Computed values

| crystal | symmetry | theory | remark | energy of mixing ΔE_mix (reference states: HfTi₃C₂N₂ and HfZr₃C₂N₂, both in space group R3̄m) [meV atom⁻¹] |
|---|---|---|---|---|
| HfZr2TiC2N2 | C2/m | HISS | doubtful: it includes the strain energy of another functional's geometry | 47.70 |